Calculated properties

## IrRhSi2Zn4(11-20) surface (space group P-6m2, no. 187), 6.0 Å thick film
PBEsol results
computed E_g: 0.0 eV

## Al2RhRu(110) surface (space group Fm-3m, no. 225), 10.5 Å thick film
r2SCAN results
remark: doubtful
DOS near E_F (about ±0.2 eV): 0.368 states/eV per atom

## Ba3AlN3 (space group P63/m), neutral Al interstitial, 42-atom cell
r2SCAN results
largest displacement of a host atom: 1.509 angstrom

## Ru3Ir2Co5 (space group P3m1), Fe substituting for Co (site 1 of 5), 6.67% Fe
optPBE-vdW results
DOS near E_F (about ±0.4 eV): 1.147 states/eV per atom
spin polarization near the Fermi level: -8.88 %
total spin moment m_s of the cell: 22.81 μ_B
maximum atom-resolved spin moment: 2.525 μ_B

## DyAl3, (111) film, about 7 Å thick, with Sc for the outermost Dy
r²SCAN+SOC results
WF: 4.2 eV

## CGe3Si3Sn (space group R3m, no. 160), gallium-on-tin substitution, sublattice concentration 1/4
r²SCAN+SOC results
DOS near E_F (about ±0.4 eV): 0.106 states/eV per atom

## Y2NiN2 (space group I4/mmm), (001) surface, 11.9 Å film
PBEsol+DMFT results
largest lasting magnetic moment of any d shell in the paramagnetic regime: 0.016 μ_B
maximum equal-time d-shell moment: 0.870 μ_B

## Ga3Al2P3Sb2 (space group Imm2), (100) surface, 4.0 Å film
HSE06 results
electron affinity χ: 3.6 eV

## Pt4Ta (space group I4/m, no. 87)
SevenNet-0 (machine-learned potential) results
elastic stiffness constant C44: 60.70 GPa
maximum zone-centre phonon frequency ω_max of the modelled cell: 124.5 cm-1
Poisson's ratio from the Hill-averaged bulk and shear moduli: 0.422
polycrystalline longitudinal elastic wave velocity v_l: 3.883 km s⁻¹
speed of sound (shear waves, polycrystal): 1.426 km s⁻¹
Debye temperature from elastic wave velocities: 191.3 K

## weissbergite (TlSbS2) (space group P-1), (001) surface, 11.2 Å film
r²SCAN+SOC results
IP: 5.4 eV

## Al3CuLa3Pd2(10-10) surface (space group P-62m, no. 189), 18.8 Å thick film
r2SCAN results
WF: 2.5 eV

## NbMoWSe6 (space group Cm)
HSE03 results
computed E_g: 0.0 eV

## FeNi2O6Rh (space group R3, no. 146)
AK13 results
computed ε(lowest unoccupied) − ε(highest occupied): 0.000 eV

## AsPSr2Zn(100) surface (space group Cmc2_1, no. 36), 4.2 Å thick film
HSE06 results
computed E_g: 0.9 eV

## BiInLaSe4Tl (space group P2/m, no. 10)
SOGGA11 results
mean atomic volume: 30 Å3/atom

## Hf4Se7Te (space group P3m1), Sb substituting for Se (site 6 of 7), 1 in 21
MACE-MPA-0 (machine-learned potential) results
remark: doubtful: it includes the strain energy of another functional's geometry
energy of substitution: 2.4 eV

## SiTaZr, film, in (001) orientation,, thickness: approx. 7 Å, indexing: ordered cell, substitution: Hf for outermost Zr
PBEsol results
WF: 3.4 eV

## Cl2H2MnO (space group Pnma, no. 62), phosphorus-on-oxygen substitution, with 12.5% phosphorus
PBEsol+U results
total spin moment m_s of the cell: 39 μ_B
maximum atom-resolved spin moment: 4.652 μ_B

## Mo4S6SeTe (space group P1, no. 1)
r²SCAN+D3(BJ) results
hole eff. mass (directional harmonic avg.): 0.843 m0
mixing energy relative to Mo2S3Te and Mo2S3Se in the Cm structure: 0.625 meV/atom

## Hf2IrPd (space group C2/m)
r2SCAN results
DOS near E_F (about ±0.2 eV): 0.637 states/eV per atom

## Cd2NbO7Ta (space group Cm, no. 8)
LDA results
computed E_g: 3.1 eV

## IrNaS2 (space group P-3m1, no. 164)
vdW-DF3-opt2 results
remark: without LO-TO splitting
maximum zone-center phonon frequency (no LO-TO splitting): 338 cm-1

## AuCu2Pd5 (space group I4/mmm, no. 139), silver-on-copper substitution, sublattice concentration 1/8
r2SCAN results
a: 5.472 angstrom
c-axis length: 7.818 angstrom
mean dopant–neighbour distance over the 12 closest atoms: 2.788 angstrom
relative change in volume per atom: 1.149 %

## AsOPTh2 (space group P2/m, no. 10)
PBEsol results
G_H: 22.35 GPa
modulus of elasticity (Hill average): 62.11 GPa
maximum zone-centre phonon frequency ω_max of the modelled cell: 394.3 cm-1
Poisson's ratio from the Hill-averaged bulk and shear moduli: 0.390
polycrystalline longitudinal elastic wave velocity v_l: 3.786 km s⁻¹
speed of sound (shear waves, polycrystal): 1.610 km s⁻¹

## GaInN3Sc (space group Cc, no. 9)
r2SCAN results
mixing energy relative to GaIn2N3 and GaSc2N3 in the Imm2 structure: -4.662 meV/atom

## Ge4S4SnTe(11-20) surface (space group R3m, no. 160), 7.8 Å thick film
HSE06 results
electron affinity χ: 3.8 eV

## Ag3NaSe4Ti (space group P-43m, no. 215), chlorine-on-selenium substitution, sublattice concentration 1/16
r2SCAN results
total spin moment m_s of the cell: 1 μ_B
maximum atom-resolved spin moment: 0.866 μ_B

## AlIrMo4Nb2 (space group Pm, no. 6)
LDA results
DOS near E_F (about ±0.4 eV): 0.992 states/eV per atom

## MoNbS2Se2 (space group P-1, no. 2), neutral molybdenum-on-selenium antisite (next to 2 Mo and 1 Nb), 24-atom supercell, referenced to the pure elements
r²SCAN+rVV10 results
formation energy: 3.9 eV

## Ba2TaN3 (space group C2/c)
rev-vdW-DF2 results
remark: doubtful: it includes the strain energy of another functional's geometry
enthalpy of formation: -1.3 eV/atom

## CuGaSTe (space group Cc), (010) surface, 12.0 Å film
HSE12s results
electron affinity χ: 3.5 eV

## CaIn4Ir (space group Pmma, no. 51)
PET-MAD-S 1.6 (machine-learned potential) results
enthalpy of formation: -0.5 eV/atom